Calculated properties

Formula & Symmetry & Functional & Mean atomic volume [Å3/atom] \\
\hline
Ta4Mo3 & R-3m, No. 166 & PBEsol & 16.5 \\